First-principles data

crystal, system, method, remark, ¹⁷O QCC (C_Q) [MHz]
a-InGaZnO₄, "O atom (bonded to 2 Ga and 1 Zn; 3.81 Å from the defect) at interstitial H (charge -1; as a hydroxyl; nearest metals Ga at 2.4 Å, Ga at 2.6 Å, Zn at 2.9 Å, In at 2.9 Å and Zn at 3.0 Å)", LAK on r2SCAN geometries, "such values missed their lab check; a learned potential made the glass; it may ionize in a larger cell; metals trap two of the electrons, and in HSE06 such forms are almost never as stable as charge +1; includes a lasting rearrangement of the glass", 3.55